DFT results

When Cu2CdPbSTe3 in Cm is calculated with HSE06, the volume is 29 Å³/atom.
When Rb2SeCl4I2 in I4/m is calculated with r2SCAN+D4, the volume is 33 Å³/atom.
When FeMn3B2 in Fmm2 is calculated with PBEsol, the volume is 8 Å³/atom.
We ran AM05 on K2SeS in P63mc and found that its volume is 33 Å³/atom.